Q: What does ωB97M-V/SMD//B3LYP-D4 give for the first transition state in the aqueous oxidation of the In-Sb bond of InCl2(H2O)-SbH2 (a cluster model of InSb) by H2O2 (3 further explicit waters, etchant at 1 mol/L, multistep oxidation; at this point: Sb-O forms, O-O breaks and 3 H transfers) (remark: probably too high, as this functional overestimates saddles with a long O-O bond)?
A: The Wiberg bond index (WBI) for the In-Sb bond to the departing group is 0.90, the partial charge on the central In from IAO population analysis is 0.97 e and the IAO partial charge of the leaving antimony atom is 0.35 e.

Task: estimate the ωB97M-V/SMD//B3LYP-D4 result for the intermediate in the aqueous cleavage of the In-Sb bond of In(OH)2(H2O)-SbH2 (a cluster model of InSb) by acid hydrolysis with H3O⁺ (3 further explicit waters, etchant at 1 mol/L, hydrolysis; at this point: with the bond whole and no new group other than water on the metal).
Answer: Wiberg bond index (WBI) for the In-Sb bond to the departing group 0.68, partial charge on the central In from IAO population analysis 1.43 e and IAO partial charge of the leaving antimony atom 0.62 e

Task: estimate the ωB97M-V/SMD//B3LYP-D4 result for transition state 3 in the aqueous-phase In–Sb scission of the InSb model cluster InCl₂(H₂O)-SbH₂ by HBr (3 further explicit waters, etchant at 1 mol/L, its parts already together, a path on which the metal first binds the new group; at this point: In-Sb breaks).
Answer: Wiberg bond index (WBI) for the In-Sb bond to the departing group 0.17, partial charge on the central In from IAO population analysis 1.11 e and IAO partial charge of the leaving antimony atom 0.40 e

Task: estimate the ωB97M-V/SMD//B3LYP-D4 result for the first transition state in the aqueous oxidation of the In-Sb bond of In(OH)2(H2O)-SbH2 (a cluster model of InSb) by H2O2 (3 further explicit waters, etchant at 1 mol/L, multistep oxidation; at this point: In-O forms and 2 H transfers).
Answer: Wiberg bond index (WBI) for the In-Sb bond to the departing group 1, partial charge on the central In from IAO population analysis 1.20 e, IAO partial charge of the leaving antimony atom 0.13 e and In-O Wiberg bond order (forming bond) 0.24